Calculated properties

[AMSET without the carriers' screening of phonons (r2SCAN's bands fitted to HSE06's, with spin-orbit coupling)] Pt4Ge3Sb2Te3 (R3), temperature: 300, bands: hse06, carriers: holes, doping: 19: AMSET-calculated hole mobility μh at 300 K = 1416 cm²/(V s), second-best-axis μp at 300 K computed with AMSET = 1576 cm²/(V s), polar optical phonon (POP) fraction of intrinsic hole scattering at 300 K = 88 %, polar optical phonon scattering rate of holes in the pure crystal at 300 K = 5.2 per ps, AMSET-calculated mobility at 300 K for a hole concentration of 10¹⁹ cm⁻³ = 876 cm²/(V s), AMSET-predicted p-type electrical conductivity at a carrier density of 10¹⁹ cm⁻³ and T = 300 K = 1404 S/cm
[AMSET without the carriers' screening of phonons (r2SCAN's bands fitted to HSE06's, with spin-orbit coupling)] NaTaSe2 (P63/mmc), temperature: 300, bands: hse06, carriers: holes, doping: 19: AMSET-calculated hole mobility μh at 300 K = 209 cm²/(V s), second-best-axis μp at 300 K computed with AMSET = 302 cm²/(V s), polar optical phonon (POP) fraction of intrinsic hole scattering at 300 K = 90 %, polar optical phonon scattering rate of holes in the pure crystal at 300 K = 19.5 per ps, AMSET-calculated mobility at 300 K for a hole concentration of 10¹⁹ cm⁻³ = 105 cm²/(V s), AMSET-predicted p-type electrical conductivity at a carrier density of 10¹⁹ cm⁻³ and T = 300 K = 169 S/cm
[AMSET without the carriers' screening of phonons (r2SCAN's bands fitted to HSE06's, with spin-orbit coupling)] TlCuO (I-4m2), temperature: 300, bands: hse06, carriers: holes, doping: 19: AMSET-calculated hole mobility μh at 300 K = 7 cm²/(V s), second-best-axis μp at 300 K computed with AMSET = 9 cm²/(V s), polar optical phonon (POP) fraction of intrinsic hole scattering at 300 K = 97 %, polar optical phonon scattering rate of holes in the pure crystal at 300 K = 137.8 per ps, AMSET-calculated mobility at 300 K for a hole concentration of 10¹⁹ cm⁻³ = 6 cm²/(V s), AMSET-predicted p-type electrical conductivity at a carrier density of 10¹⁹ cm⁻³ and T = 300 K = 10 S/cm
[AMSET without the carriers' screening of phonons (r2SCAN's bands fitted to HSE06's, with spin-orbit coupling)] Te2Se (P21212), temperature: 300, bands: hse06, carriers: holes, doping: 19: AMSET-calculated hole mobility μh at 300 K = 16 cm²/(V s), second-best-axis μp at 300 K computed with AMSET = 16 cm²/(V s), polar optical phonon (POP) fraction of intrinsic hole scattering at 300 K = 86 %, polar optical phonon scattering rate of holes in the pure crystal at 300 K = 98.4 per ps, AMSET-calculated mobility at 300 K for a hole concentration of 10¹⁹ cm⁻³ = 13 cm²/(V s), AMSET-predicted p-type electrical conductivity at a carrier density of 10¹⁹ cm⁻³ and T = 300 K = 21 S/cm